Calculated properties

According to r2SCAN ΔSCF, an O atom (of a hydroxyl; neighbours Ga at 1.90 Å (which has 4 O), In at 2.17 Å (5 O); H at 0.981 Å; 0.98 Å from the defect) at interstitial H (charge +1; as a hydroxyl; nearest metals Ga at 2.5 Å, Ga at 2.6 Å, In at 2.6 Å, Ga at 2.9 Å and Zn at 3.1 Å) in amorphous InGaZnO$_{4}$ (remark: a learned potential made the glass; without the cell's charged background, about 0.2 eV higher per unit of positive charge) has a core-level O 1s binding-energy shift (relative to its element's mean in the defect-free film) of 1.80 eV.